Within r²SCAN+rVV10, PdIrTe4 (P2/m, No. 10) is found to have an average Bader volume of Pd of 18.5 Å3, an average Bader volume of Ir of 20.2 Å3 and an average Bader volume of Te of 27.2 Å3.
Sc9InAl2 (P4/mmm, No. 123) was studied in r2SCAN meta-GGA, where its Al quadrupolar coupling constant C_Q (absolute value) equals 0.450 MHz and its frequency of the uppermost Al NQR line equals 0.135 MHz.